Computed values

(10-10)-oriented AlN functionalized with a single NH2 at every surface Al site and a single H at every surface N site, reaction N-AlMe2* + NH2 → N-AlMe(CH2)* + NH3 (hydrogen abstraction by a radical; following N-H* + AlMe3 → N-AlMe2* + CH4; the grafted Al is bonded to one N and one NH2 of the surface), slab area 0.93 nm² per cell | rev-vdW-DF2//r²SCAN+rVV10 (remark: not checked against measurements) | barrier height ΔE‡ referenced to the adsorbed reactant state 0.01 eV | saddle-point energy relative to the reactant asymptote -0.18 eV | reverse barrier from the adsorbed products 0.56 eV | largest energy rise from any state to any later state along the reaction coordinate, including product desorption 0.19 eV
atomic Cl adlayer on Al-terminated Al3Ta(110), cell cross-section 1.4 nm^2 | r²SCAN+rVV10//rev-vdW-DF2 (remark: not checked against measurements; lies above a mixture of thinner and denser layers in rev-vdW-DF2) | adsorbate formation energy averaged over the layer, 5.7 nm⁻², with the chemical potential set by Cl2(g) -2.38 eV
cubic iridium (space group Fm-3m, cubic), La diffusion by exchange with a vacancy, replacing iridium, with an iridium-site vacancy as its partner | r2SCAN meta-GGA (remark: this method missed its lab check on differences between solutes; may not be converged with the cell's size) | activation energy of diffusion with equilibrium vacancies 2.99 eV | E_a for diffusion at constant c_v 1.34 eV
hydrogen-terminated silicon (100)-(2×1) with one hydrogen atom at each end of every dimer, band of the Si-H stretch of SiH bonded to three Si (one mode per cell) at the reacting site before the step Si-H* + HfCl4 → Si-HfCl3* + HCl, supercell cross-section 1.2 nm² | GGA-PBEsol (remark: not checked against measurements; rough, from few k-points) | in-plane IR intensity per cell (x + y) 19 km/mol
amorphous mixed oxide of indium, gallium and zinc in the atomic proportions 3:1:2, interstitial H (charge 0; as H on metal; nearest metals Zn at 1.7 Å, In at 2.6 Å, In at 2.7 Å, Zn at 3.0 Å and Ga at 3.0 Å) | r2SCAN meta-GGA (remark: not checked against measurements; a learned potential made the glass; the structure isn't a minimum in HSE06; this form is never the stable one in HSE06) | standard deviation of the full EPR spectrum due to In, Ga and H hyperfine splittings 20.5 mT | rms width of the whole ESR spectrum from In, Ga and H hyperfine coupling with the dominant nucleus omitted 9.9 mT | spin PR (fraction of the ~170-atom supercell) 0.034
gas-phase reaction SiCl3N(C(CH3)(NCH(CH3)2))(CH(CH3)2) → SiCl3NHCH(CH3)2 + CH3CH(CH3)NCCH2 | optB88-vdW//PBE0-D3(BJ) (remark: not checked against measurements) | ΔH_298K of reaction 130.8 kJ mol⁻¹
4H-carborundum, substitutional I on the C site, polytype 4H, h site of the C sublattice, defect charge +3 | GGA-PBEsol (remark: from a small supercell, whose images affect the defect strongly) | on-site IFC of I (softest axis) 18.7 eV/Å² | intermediate principal value of the onsite force-constant tensor Φ_ii of the iodine atom 18.9 eV/Å² | I self-force constant along the stiffest principal axis 18.9 eV/Å²
the product complex of the gas-phase abstraction MoBr4 + SiH3 → MoBr3 + SiH3Br, quartet | r²SCAN-D4//ωB97X-D3(BJ) (remark: not checked against measurements) | ΔH(298 K) relative to separated reactants -94.9 kJ mol⁻¹
oxidation of the Si-Si bond in the silicon cluster model Si(OH)F2-SiH3 by H2O2 in aqueous solution, 3 additional explicit water molecules, 1 M etchant, stepwise oxidation | PBE0-D3(BJ)/SMD//B3LYP-D4 (remark: this method missed its lab check; in ωB97M-V/SMD it lies below a neighboring minimum, so is no barrier from that side) | Gibbs energy of activation for TS1 measured from the separated reactants (Si-O formation and H transfer, 25 °C) 41.2 kJ mol⁻¹
zinc-blende Ge0.5Si0.5, interstitial N atom, ordered approximant, net defect charge -1 e | HSE06 hybrid DFT (remark: from a small supercell, whose images affect the defect strongly) | on-site IFC of N (softest axis) 2.6 eV/Å² | intermediate principal value of the onsite force-constant tensor Φ_ii of the nitrogen atom 13.1 eV/Å² | N self-force constant along the stiffest principal axis 39.7 eV/Å²
elementary step Al(CH3CH(CH2)CH3)I2* → CH3CH(CH2)CH3* + AlI2* on Al3Ti(110) with Al termination | RPBE//rev-vdW-DF2 (remark: this method puts whole depositions too far uphill; an adsorbate has partly split) | reaction energy with each species adsorbed separately 0.00 eV
adsorbed O monomer on clean α-Al2O3(0001) | transition-state theory on rev-vdW-DF2 with r²SCAN+rVV10's prefactor (remark: the same calculation in r2SCAN+rVV10 missed its lab check on barriers) | hopping rate per path in the easiest direction at 25 °C 4.3e-10 s⁻¹ | hopping rate per path in the easiest direction at 100 °C 1.4e-05 s⁻¹ | hopping rate per path in the easiest direction at 250 °C 1.9 s⁻¹ | hopping rate per path in the easiest direction at 400 °C 1400 s⁻¹